[r²SCAN] polar orthorhombic (Pca2_1) ZrO2, Gd on 6.25% of cation sites, Ti on 3.12% of cation sites, compensating O vacancies on 1.56% of O sites, σ = 0, Zr29Gd2TiO63 SQS (one configuration), monodomain, direction 1 = longest axis, direction 3 = +P defined from the fluorite structure (remark: not checked against measurements): d33,f (clamped film, along c) = -5.36 pm/V